First-principles data

Formula	Symmetry	System	Functional	Result
leiteite ZnAs₂O₄	-	N at the O position	the study of a defect (r²SCAN+rVV10, against HSE06's band edges)	mid-gap defect formation energy in the most favourable chemical-potential limit 2.64 eV
Sb₄Te₃Se₃	Cm, monoclinic	-	r²SCAN+rVV10	E_form -0.21 eV per atom